Within HSE06, V_Si + 2 H near the HfO2/Si(001) interface (depth 3.1 Å in the Si, upper (001) face against HfO2, interface 1) (remark: one site in one model; the passivant doesn't stay bonded at the defect; its depth differs with its charge) is found to have a net spin moment (charge state +2) of 0.00 μB. Within HSE06, an Al-for-Si substitution at a Si dangling bond whose Si is back-bonded to two C and one N, near the nitrided SiO2/4H-SiC(11-20) interface (0.7 Å into the 4H-SiC from interface 2) (remark: one site in one model) is found to have a net spin moment (charge state -1) of 1 μB, a length of the Al atom's shortest bond, to N (charge state -1) of 1.908 Å, an intrinsic atomic orbital (IAO) charge of the Al atom (charge state -1) of 0.52 e and a largest Hirshfeld spin of one atom, on Al (charge state -1) of 0.57 μB. an As vacancy with added Cl near the interface of Al2O3 on cation-terminated In0.5Ga0.5As(001) (2.0 Å into the In0.5Ga0.5As from interface 1, the upper cation-terminated (001) face of In0.5Ga0.5As against Al2O3) was studied in HSE06 (remark: one site in one model), where its net spin moment (charge state 0) equals 0.00 μB, its length of the Cl atom's shortest bond, to Ga (charge state 0) equals 2.350 Å and its intrinsic atomic orbital (IAO) charge of the Cl atom (charge state 0) equals -0.25 e. an O vacancy near the interface of amorphous SiO2 on β-Ga2O3(-201) (3.0 Å into the amorphous SiO2 from interface 1, at a site bonded to 2 Si) was studied in HSE06 (remark: one site in one model), where its net spin moment (charge state +1) equals 1 μB, its shortest distance across the vacancy, Si-Si (charge state +1) equals 2.90 Å and its largest Hirshfeld spin of one atom, on Si (charge state +1) equals 0.39 μB. Within HSE06, an N-vacancy–2H complex near the interface of a Si3N4 overlayer on the polar GaN faces (1.4 Å into amorphous Si3N4 from interface 2 (N face, (000-1), of GaN)) (remark: one site in one model) is found to have a net spin moment (charge state +1) of 0.00 μB. Within HSE06, N on O's site near the interface of monoclinic HfO2(001) on amorphous SiO2 (distance into monoclinic HfO2 from interface 2: 0.5 Å, neighbours 2 Hf, 1 Si) (remark: one site in one model) is found to have a net spin moment (charge state +1) of 0.00 μB, a length of the N atom's shortest bond, to Si (charge state +1) of 1.661 Å and an intrinsic atomic orbital (IAO) charge of the N atom (charge state +1) of -1.04 e. oxygen vacancy near the GeO2/Ge(111) interface (d = 1.4 Å from interface 1 into a-GeO2, local coordination 2 × Ge) was studied in HSE06 (remark: one site in one model), where its net spin moment (charge state 0) equals 0.00 μB and its shortest distance across the vacancy, Ge-Ge (charge state 0) equals 2.51 Å.